[r2SCAN+rVV10] monoclinic diarsenic triselenide, selenium-site antimony (Sb_Se), 4e Wyckoff site, 2 As neighbours, mean distance 2.45 Å: distance from the Sb atom to its nearest neighbour, Se (charge +3) = 2.69 Å, displacement of the Sb atom from the lattice site (charge +3) = 1.86 Å, distance from the Sb atom to its nearest neighbour, As (charge +1) = 2.74 Å, displacement of the Sb atom from the lattice site (charge +1) = 0.50 Å, distance from the Sb atom to its nearest neighbour, As (charge 0) = 2.69 Å, displacement of the Sb atom from the lattice site (charge 0) = 0.30 Å